First-principles data

We ran RPBE//rev-vdW-DF2 on cyclo[CH2CH2CHCHCH] adsorbed on Al/Cu-terminated η2-CuAl(001) (axes b < c < a) (remark: the same calculation in rev-vdW-DF2 missed its lab check) and found that its ΔE_form (ref. CH4(g) and H2(g)) is 5.54 eV.
We ran r2SCAN+rVV10//rev-vdW-DF2 on SiH2I/Mo3Si(110) (Si-terminated, Si precoverage 8.9 nm⁻²) (slab area 1.35 × 10⁻¹⁴ cm² per cell) (remark: the same calculation in rev-vdW-DF2 missed its lab check on clean surfaces) and found that its formation energy referenced to gas-phase SiH4, HI and H2 is -1.76 eV.
When near-interfacial Si_i defect in a SiO2/Si3N4 stack (2.3 Å into the amorphous Si3N4 from interface 1, bonded to 2 N at charge +2, bonded to 1 N + 3 Si at charge -2, Fermi level at the VBM of amorphous Si3N4, against Si) is calculated with HISS (remark: one site in one model; includes a wider rearrangement of the stack; the defect moves or rebonds away from this site; not converged with the cell's size; not checked against measurements), the defect formation energy in charge state -2 is 9.91 eV.
When the oxygen adatom on the (321) face of molybdenum with a pre-existing C5H5 adlayer of 2.4 rings per nm² (slab area 1.67 × 10⁻¹⁴ cm² per cell) is calculated with RPBE//rev-vdW-DF2 (remark: the same calculation in rev-vdW-DF2 missed its lab check on clean surfaces; the layer has a lower arrangement that the search missed), the ΔE_form (ref. H2O(g) and H2(g)) is -1.19 eV.
When Me-amd adsorbed on Ru(10-15) precovered with 17.7 Si per nm² (1.35 nm² cell, Me-amd: N,N'-dimethylacetamidinate) is calculated with optB88-vdW//rev-vdW-DF2 (remark: the same calculation in rev-vdW-DF2 missed its lab check on clean surfaces; the surface itself rearranges; the layer rearranges into a lower form than its reference; the layer is metastable), the formation energy referenced to gas-phase CH4, NH3 and H2 is 2.22 eV and the change in E_ads with respect to the pristine surface (positive = less strongly bound) is 0.40 eV.
When interstitial O near the interface of GeO2 on Ge(001) (5.2 Å into the amorphous GeO2 from interface 1, bonded to 1 Ge + 1 O at charge 0, bonded to 2 Ge at charge -2, Fermi level at the VBM of Ge, against O2 molecules) is calculated with HISS (remark: one site in one model; not checked against measurements), the defect formation energy in charge state 0 is 0.87 eV.
When COOH adsorbed on Ir(211) precovered with 1.8 CH2CHCH2 per nm² (1.09 nm² cell) is calculated with rev-vdW-DF2 (remark: this method missed its lab check on clean surfaces), the formation energy referenced to gas-phase H2O, CH4 and H2 is 0.70 eV and the change in E_ads with respect to the pristine surface (positive = less strongly bound) is 0.09 eV.
When O interstitial near the amorphous Al2O3/amorphous InGaZnO4 interface (1.5 Å into the amorphous InGaZnO4 from interface 2, bonded to 1 In + 2 O at charge +2, bonded to 1 Al + 1 Ga + 1 In + 1 Zn at charge -2, Fermi level at the VBM of amorphous InGaZnO4, against O2 molecules) is calculated with DFT-HSE06 (remark: one site in one model; not checked against measurements), the defect formation energy in charge state +1 is -0.61 eV and the defect formation energy in charge state 0 is 1.00 eV.
We ran DFT-r2SCAN on F interstitial near the amorphous HfO2/amorphous InGaZn4O7 interface (3.3 Å into the amorphous InGaZn4O7 from interface 1, bonded to 1 In + 1 Zn at charge -1, Fermi level at the VBM of amorphous InGaZn4O7, against F2 molecules) (remark: one site in one model; includes a wider rearrangement of the stack; not converged with the cell's size; not checked against measurements) and found that its defect formation energy in charge state -1 is -1.20 eV.
We ran HISS on N-vacancy defect near the interface between Al2SiO5 and GaN(0001) (0.8 Å into the GaN from interface 2, the N face, (000-1), of GaN against Al2SiO5, at a site bonded to 3 Ga + 1 Si, Fermi level at the VBM of GaN, against N2 molecules) (remark: one site in one model; not converged with the cell's size; not checked against measurements) and found that its defect formation energy in charge state -3 is 17.07 eV.
When CH3CHI adsorbed on Rh(111) precovered with 1.9 (MeCp) per nm² (1.57 nm² cell) is calculated with rev-vdW-DF2 (remark: this method missed its lab check on clean surfaces; an adsorbed state may be short-lived), the formation energy referenced to gas-phase CH4, HI and H2 is 1.13 eV.
When a near-interfacial C_i defect in the Al2O3-on-4H-SiC(0001) structure (0.7 Å into the amorphous Al2O3 from interface 1, the Si face, (0001), of 4H-SiC against Al2O3, bonded to 1 C + 3 Si at charge +2, bonded to 4 Si at charge -2, Fermi level at the VBM of 4H-SiC, against graphite) is calculated with HISS (remark: one site in one model; includes a wider rearrangement of the stack; the defect moves or rebonds away from this site; not converged with the cell's size; not checked against measurements), the defect formation energy in charge state -1 is 7.29 eV and the defect formation energy in charge state -2 is 8.66 eV.
We ran rev-vdW-DF2 on CH2 adsorbed on Si-terminated CoSi2(111) precovered with 5.4 CH3 per nm² (1.12 nm² cell) (remark: this method missed its lab check on clean surfaces; the surface itself rearranges) and found that its ΔE_form (ref. CH4(g) and H2(g)) is 0.82 eV and its change in E_ads with respect to the pristine surface (positive = less strongly bound) is 0.03 eV.
When adsorbed Mo(NH3)(PF3)4 on β-phase Mo2N(001) with a mixed Mo–N termination is calculated with rev-vdW-DF2 (remark: this method missed its lab check; some starts fell apart, so it may be short-lived), the E_f [Mo(s)/HF(g)/PH3(g)/NH3(g)/H2(g) references] is -9.68 eV.
When TiF adsorbed on Al-terminated Al3Ti(110) precovered with 10.7 C per nm² (1.4 nm² cell) is calculated with optB88-vdW//rev-vdW-DF2 (remark: the same calculation in rev-vdW-DF2 missed its lab check on clean surfaces; the surface itself rearranges; the layer has a lower arrangement that the search missed; may include a further rebuilding of the surface), the formation energy with Ti(s), HF(g) and H2(g) as reference states is -3.96 eV.
When CHCHCC adsorbed on the Si/Ti termination of Ti5Si3(0001) is calculated with rev-vdW-DF2 (remark: this method missed its lab check; the program warned about an electronic state), the ΔE_form (ref. CH4(g) and H2(g)) is 3.69 eV.